Simulation summary

compound  symmetry  experiment  functional  modulus of rigidity [GPa]  Young's modulus [GPa]  Poisson ratio  mass density [g/cm³]  B [GPa]  elastic anisotropy index Aᵁ
Sr3Mn2Cu2As4  P-3m1  -  r2SCAN  43.1  105  0.21  5.32  60.1  0.09
ordered LaGa0.5Al3.5  #99  -  r2SCAN  32.9  86.1  0.31  4.25  73.9  0.39
Cs3TlBi2  #72  -  r2SCAN+rVV10  5.4  14.0  0.28  5.76  10.1  0.85
ordered Hg0.8Cd0.2Te  #156  Hg0.8Cd0.2Te (alloy, F-43m): Young's modulus 48.1 GPa (single crystal, (111) face, Bridgman-grown)  r2SCAN+rVV10  12.7  34.7  0.36  7.42  42.6  0.39
BaYBO4  #11  -  r2SCAN  27.0  73.0  0.35  5.56  66.5  6.5
Mg3Pd4Bi  #166  -  r2SCAN  31.5  85.8  0.36  8.62  102  1.8
SrPd2SiAs  I4mm  -  r2SCAN  44.3  116  0.31  7.05  99.4  0.39
Zr2TiSn  P4/mmm  -  r2SCAN  39.1  104  0.33  6.80  99.2  3.1
ZnIn2  #140  -  r2SCAN  9.7  27.4  0.41  7.39  49.2  0.32
TaNbVW  F-43m  TaNbVW (Im-3m): density 12.65 g/cm³ (polycrystal, as-cast)  r2SCAN  75.5  200  0.33  12.7  193  0.09
Ba4HfRu3O12  R-3m  -  r2SCAN  47.5  127  0.34  7.25  132  1.9
CuHf4S8  #216  -  r2SCAN  35.3  90.6  0.29  6.24  70.3  0.24